Calculated properties

When an Mg atom dissolved interstitially in amorphous GeO2 (total cell charge 0, mean over cells of the lowest-energy site) is calculated with HSE06 on r2SCAN geometries (remark: not checked against measurements; a learned potential made the glass), the solution energy relative to a free magnesium atom is -4.49 eV. We ran r2SCAN meta-GGA on interstitial Co diffusion in Hf (No. 194) and found that its μ(Co) at the transition state is 0.0 μ_B, its transition-state relaxation volume is 14.6 Å^3 and its closest Co-Hf contact in the saddle-point configuration is 2.21 angstrom. When cyclo[CCCHCHCHCH]* ⟶ cyclo[CCCCHCHCH]* + H* on Al3Ti(110) with Al termination is calculated with harmonic transition-state theory on rev-vdW-DF2 (remark: this method missed its lab check on barriers), the log10 of the forward rate constant in s⁻¹ at 200 °C is -2.0, the log10 of the forward rate constant in s⁻¹ at 300 °C is 0.7, the log10 of the forward rate constant in s⁻¹ at 400 °C is 2.5 and the log₁₀(k_−1/s⁻¹), reverse step, per site with θ = 1 for each reacting adsorbate, T = 300 °C is 4.4. When WCp adsorbed on W(110) is calculated with rev-vdW-DF2, the minimum W-W bond length between adsorbate and surface is 2.52 angstrom, the d_max(W-C) within the adsorbate is 2.44 angstrom and the max. C-C bond length (adsorbate) is 1.43 angstrom. We ran ωB97M-V//ωB97X-D3(BJ) on gaseous ClF3 (name: chlorine trifluoride) and found that its Cl 3p weight in the excess-electron MO of the relaxed anion is 61 %, its F 2p weight in the excess-electron MO of the relaxed anion is 37 % and its RMS radius of the excess-electron orbital in the relaxed anion is 1.5 angstrom. We ran ωB97M-V//ωB97X-D3(BJ) on the gas-phase oxidative addition PtCl2(CO)2 + SiH4 → PtH(SiH3)Cl2(CO)2 (remark: this method missed its lab check on activation energies) and found that its ΔH‡ (298 K, singlet path, vs. separated reactants) is 79.3 kJ/mol. When an O atom (bonded to 3 In; 3.68 Å from the defect) at an O vacancy (charge 0; the missing O was bonded to 1 In, 1 Ga and 1 Zn; nearest metals Ga at 1.5 Å, Zn at 1.8 Å, In at 1.8 Å, In at 3.4 Å and Zn at 3.4 Å) in amorphous InGaZnO4 (cooled at 3 K/ps) is calculated with r2SCAN meta-GGA (remark: not checked against measurements; a learned potential made the glass; with the core hole its sign may differ), the ΔE_B(O 1s, initial state) with respect to the pristine-film O average is -0.68 eV and the initial-state chemical shift of the O 1s XPS binding energy from the same atom's defect-free value is 0.04 eV. When Al(CH3)3* on Ru(10-11) is calculated with detailed balance with unit sticking on RPBE//rev-vdW-DF2 (remark: the same calculation in rev-vdW-DF2 missed its lab check on binding energies; some starts fell apart, so it may be short-lived), the log10(k_des/s⁻¹) at 200 °C is 7.3, the log10(k_des/s⁻¹) at 300 °C is 9.1 and the log10(k_des/s⁻¹) at 400 °C is 10.4. When Ga substituting for Al at the 180° domain wall on (11-20) in wurtzite AlN (inversion domain boundary of armchair type, q = 0, areal defect density 1/(107 Å²)) is calculated with r2SCAN on r2SCAN+rVV10 geometries (remark: not checked against measurements), the binding energy between defect and domain wall, E_b > 0 for attraction is 0.002 eV and the abs(ΔE) between the two domains is 0.000 eV. When Sn on Zr's site in ZrO2 (P42/nmc) is calculated with r2SCAN with HSE06 band edges (remark: the host's gap may be too narrow; the carriers probably lie mostly on the host's atoms), the transition level (0/-2) above E_v is 4.49 eV and the transition level (0/-2) below E_c is 1.22 eV. When Ca on Hf's site next to N on O's site in monoclinic HfO2 (P21/c) (charge +2, at a 3-fold site of O, C1 symmetry, local vibrational mode: the highest of 2) is calculated with r2SCAN meta-GGA, the mode kinetic energy fraction on the defect N is 0.59, the modal KE fraction (O neighbour, 1.35 Å from defect N) is 0.28 and the modal KE fraction (O neighbour, 1.38 Å from defect N) is 0.13. When randomly distributed P_Rh substitutional defects in Rh (No. 225) (defect-to-lattice-site ratio 12.0:100, frozen ions, orientationally averaged) is calculated with LDA + Kubo-Greenwood on PBEsol geometries (remark: not checked against measurements; many defects may have changed form on relaxing), the residual (zero-temperature) resistivity is 54.0 uOhm cm and the specific residual resistivity of the defects ρ_0/c is 4.5 μΩ cm per % of sites.